Computed values

When Hf₃Zr₂N₅ (R3̄m) (under biaxial strain of -1.5% in the (0001) plane, other dimensions fixed) is calculated with GGA-PBE, the avg. NN distance r_NN is 2.238 Å, the shortest center-to-vertex distance in the Hf coordination polyhedron is 2.215 Å and the first-shell Hf bond distance (max.) is 2.261 Å.
We ran GGA-PBE on zincblende ZnO and found that its lattice constant a is 4.619 Å, its calculated density is 5.486 g cm⁻³ and its avg. NN distance r_NN is 2.000 Å. In the lab, ZnO (F-43m) shows a = 4.47 Å (zinc-blende). In the lab, ZnO (hexagonal (6mm), P63mc) shows a density of 5.68 g/cm³ (single crystal).
We ran PBE+D3(BJ) on Ga₄TeSe₃ (P3m1) and found that its lattice constant a is 3.859 Å, its cell parameter along the c axis is 32.16 Å, its calculated density is 5.153 g cm⁻³, its avg. NN distance r_NN is 2.492 Å, its shortest center-to-vertex distance in the Te coordination polyhedron is 2.620 Å and its first-shell Te bond distance (max.) is 2.621 Å.
When PdNiSi₂ (Pmn2₁) (uniaxially strained by -3% along [010]) is calculated with GGA-PBE, the first-shell Ni bond distance (max.) is 2.839 Å and the mean lateral strain ε_lat is 1.007 %.
We ran PET-MAD-S 1.6 (machine-learned potential) on Ti₆AlSiC₄ (P6̄m2) and found that its formation energy from the elements is -0.95 eV atom⁻¹.
We ran GGA-PBEsol on cubic perovskite YAlO₃ (Pm3̄m) and found that its B_0 is 216 GPa. Experimentally, YAlO3 (GdFeO3-type perovskite, Pnma) has a bulk modulus of 192 GPa (isothermal, from high-pressure compression).
When GeSn₅ (P3m1) is calculated with LDA (remark: doubtful), the density of states N(E) averaged over approximately E_F ± 0.2 eV is 0.099 states/eV per atom.
When an atomically thin sheet of PdTa₂Te₅ is calculated with GGA-PBEsol, the mean in-plane stiffness (2D Young's modulus) is 66.26 N/m.
When TaPtAl₂ (I4/mmm) is calculated with GGA-PBEsol, the calculated density is 11.53 g cm⁻³, the avg. NN distance r_NN is 2.789 Å, the lattice constant a is 3.983 Å, the cell parameter along the c axis is 7.810 Å and the mean distance between the platinum site and the 12 closest atoms is 2.798 Å.
When BeCr₂O₄ (Pnma) is calculated with PBE+U, the net spin moment is 0.86 Bohr magnetons per atom.
We ran SevenNet-l3i5 (machine-learned potential) on rocksalt SiC and found that its G_Hill is 187.8 GPa, its polycrystalline Young's modulus (Hill) is 467.1 GPa, its energy relative to the R3m phase is 745.8 meV per atom, its VRH Poisson's ratio is 0.244, its polycrystalline P-wave velocity is 11.76 km s⁻¹ and its aggregate shear-wave velocity V_S is 6.848 km s⁻¹. In the lab, SiC (phase not stated) shows a shear modulus of 186 GPa, a Young's modulus of 400 GPa (fiber), a Poisson's ratio of 0.17 (single crystal) and a transverse speed of sound of 7.6 km/s (macroscopically isotropic). In the lab, SiC (α, P63mc) shows a longitudinal speed of sound of 12200 m/s (ceramic).
We ran LDA on zinc-blende InP (F-43m) (-1.5% uniaxial strain along [110]) and found that its strain energy per atom is 1.661 meV per atom and its σ_uniaxial (tensile > 0) is -1.436 GPa.
We ran GGA-PBEsol on ZrSiO₄ (Cmmm) and found that its calculated band gap is 1.33 eV. As measured, ZrSiO4 (body-centred tetragonal, I41/amd) has a band gap of 6.5 eV (approximate).
When PbTiO3 (Amm2) (on the lattice of BaTiO3) is calculated with GW (G0W0 from PBE), the calculated lowest direct bandgap is 3.965 eV.
When CsTlClF₂ (Imm2) is calculated with GGA-PBE, the lowest zone-center optical phonon frequency (negative if imaginary) is -37.87 cm-1.
When Cd₅Se₂Te₃ (R3m) is calculated with GGA-PBE, the calculated lowest direct bandgap is 0.167 eV.